HSE06 hybrid DFT run on tetragonal (P42/nmc) HfO2 with Bi on 12.5% of the cation sites and compensating vacancies on 3.12% of the O sites, stress-free, one quasi-random Hf28Bi4O62 cell (remark: not checked against measurements; the tetragonal cell is distorted, and is tetragonal only on average) finished: computed E_gap (counting any defect levels) = 4.57 eV